First-principles data

Within DFT-HSE06, ScAgZrS4 (Imma) is found to have a cell length a of 7.584 Å, a unit cell dimension b of 7.611 Å, a cell parameter along the c axis of 10.75 Å, a volumetric mass density of 3.986 g/cm^3, an avg. NN distance r_NN of 2.531 Å and an avg. distance from Zr to its 6 NNs of 2.569 Å. Within DFT-r2SCAN, Ag₄Cu₃ (R3̄m, rhombohedral) is found to have a cell length a of 2.795 Å and a cell parameter along the c axis of 46.40 Å.